First-principles data

SiC (P63mc, No. 186), Cr_Si at an a-type edge threading dislocation, 4H, Burgers vector b = 1/3⟨11-20⟩, dislocation line ∥ [0001], (1-100) glide plane, most stable core found, one defect every 10.1 Å along the dislocation | HSE06 on r²SCAN geometries (remark: the same calculation in r2SCAN missed its lab check in Si; may not be converged with the cell's size; a better reconstructed core would probably bind less) | defect–dislocation interaction energy at EF = Eg/2 above the VBM, attraction counted as positive, charge -1 at the core and 0 in bulk: 2.52 eV | defect–dislocation binding energy for q = 0, positive for attraction: 2.21 eV | defect–dislocation binding energy for q = -1, positive for attraction: 3.29 eV